r2SCAN+rVV10 gives BaGeF6 (R-3m, No. 166) a crystal density of 4.96 g/cc, an energy relative to the most stable decomposition products of -125 meV per atom and an E_coh per atom of 4.87 eV atom⁻¹. When it is measured, the density is 4.56 g/cm³. r2SCAN gives OsCs2I6 (I4/mmm, No. 139) a crystal density of 5.21 g/cc, an energy relative to the most stable decomposition products of 45 meV per atom and an E_coh per atom of 2.70 eV atom⁻¹. r2SCAN+U gives FeMgCs2O4 (I-4, No. 82) a crystal density of 4.68 g/cc. r2SCAN gives SiBO3F (R3) a crystal density of 1.05 g/cc, an energy relative to the most stable decomposition products of 33 meV per atom and an E_coh per atom of 6.25 eV atom⁻¹. PBE predicts that Ni8Ta (I4/mmm, No. 139) has a crystal density of 10.41 g/cc, an energy relative to the most stable decomposition products of -4 meV per atom, an E_coh per atom of 5.30 eV atom⁻¹ and a density of states at the Fermi level of 1.28 per eV per atom. r2SCAN+U gives MnNbO4 (P-1) a crystal density of 5.29 g/cc. Experiment gives MnNbO4 (rutile, P42/mnm) a density of 5.02 g/cm³ (293 K, pycnometry). r2SCAN+rVV10 gives Ru2Br3Cl12 (P-1, No. 2) a crystal density of 3.03 g/cc, an energy relative to the most stable decomposition products of 32 meV per atom, an E_coh per atom of 2.47 eV atom⁻¹ and a density of states at the Fermi level of 0.41 per eV per atom. r2SCAN predicts that Pd4La3Ge4 (Immm, No. 71) has a crystal density of 7.99 g/cc, an energy relative to the most stable decomposition products of -2 meV per atom, an E_coh per atom of 4.94 eV atom⁻¹ and a density of states at the Fermi level of 0.64 per eV per atom. r2SCAN+U predicts that V2MnO6 (C2/m, No. 12) has a crystal density of 2.49 g/cc and an energy relative to the most stable decomposition products of 58 meV per atom. r2SCAN predicts that SnZrN2 (R3m, No. 160) has a crystal density of 5.98 g/cc. PBE predicts that NiCuBe2 (Fm-3m) has a crystal density of 6.23 g/cc, an energy relative to the most stable decomposition products of 21 meV per atom, an E_coh per atom of 4.20 eV atom⁻¹ and a density of states at the Fermi level of 0.38 per eV per atom. r2SCAN gives BeCaSiO4 (I-4, No. 82) a crystal density of 2.82 g/cc, an energy relative to the most stable decomposition products of 107 meV per atom and an E_coh per atom of 6.22 eV atom⁻¹. r2SCAN gives FeGe2Te3 (Cm) a crystal density of 6.19 g/cc, an energy relative to the most stable decomposition products of 149 meV per atom and an E_coh per atom of 3.15 eV atom⁻¹. r2SCAN predicts that V3Cr2B12 (R-3m) has a crystal density of 4.80 g/cc, an E_coh per atom of 6.14 eV atom⁻¹ and a density of states at the Fermi level of 0.102 per eV per atom. r2SCAN+rVV10 predicts that TcKCl3 (C2/c, No. 15) has a crystal density of 3.29 g/cc, an energy relative to the most stable decomposition products of 57 meV per atom and an E_coh per atom of 3.79 eV atom⁻¹. r2SCAN+rVV10 gives EuPo (Fm-3m, No. 225) a crystal density of 8.08 g/cc, an energy relative to the most stable decomposition products of -283 meV per atom, an E_coh per atom of 4.10 eV atom⁻¹ and a density of states at the Fermi level of 0.13 per eV per atom. PBE gives alpha-PbF2 a crystal density of 8.00 g/cc, an energy relative to the most stable decomposition products of 22 meV per atom and an E_coh per atom of 4.10 eV atom⁻¹. Measurements on it find a density of 8.37 g/cm³ (α, PbCl2 type, X-ray) and a cohesive energy of 244.2 kcal/mol (PbCl2 type). r2SCAN gives Ga2Ir3OsMn2 (P-4m2, No. 115) a crystal density of 15.35 g/cc, an energy relative to the most stable decomposition products of 36 meV per atom, an E_coh per atom of 5.60 eV atom⁻¹ and a density of states at the Fermi level of 0.49 per eV per atom. r2SCAN gives TlCsH2 (Cmcm, No. 63) a crystal density of 5.17 g/cc, an E_coh per atom of 1.97 eV atom⁻¹ and a density of states at the Fermi level of 0.008 per eV per atom. r2SCAN+U gives CrCdF5 (Immm, No. 71) a crystal density of 4.34 g/cc and an energy relative to the most stable decomposition products of 36 meV per atom. r2SCAN predicts that MgY2SiO6 (P21/c, No. 14) has a crystal density of 5.24 g/cc, an energy relative to the most stable decomposition products of 63 meV per atom and an E_coh per atom of 6.62 eV atom⁻¹. r2SCAN+rVV10 gives Be4HfC3 (R-3m, No. 166) a crystal density of 6.30 g/cc, an E_coh per atom of 6.13 eV atom⁻¹ and a density of states at the Fermi level of 0.051 per eV per atom. r2SCAN predicts that LuPt3O4 (Pm-3n) (no spin) has a crystal density of 13.71 g/cc, an E_coh per atom of 5.28 eV atom⁻¹ and a density of states at the Fermi level of 0.399 per eV per atom. r2SCAN gives RhP2 (Pa-3, No. 205) (non-spin-polarized) a crystal density of 5.97 g/cc, an E_coh per atom of 4.64 eV atom⁻¹ and a density of states at the Fermi level of 0.58 per eV per atom. Experiment gives RhP2 (arsenopyrite, P21/c) a density of 6.053 g/cm³ (298 K).